| Compound | Space group | Case | Method | Remark | Magnetic moment per atom [μ_B/atom] |
|---|---|---|---|---|---|
| O | P4_12_12, No. 92 | at 2 GPa | SCAN+rVV10 | - | 1.0 |
| MnFe2Al4 | R-3m, No. 166 | - | LDA | not the ground state | 0.7 |
| MnCrP2 | P6_3/mmc, No. 194 | on the lattice of MnWP2 | PBEsol+SOC | - | 0.4 |
| RhCo4Ni | P3m1, No. 156 | - | r2SCAN | - | 1.4 |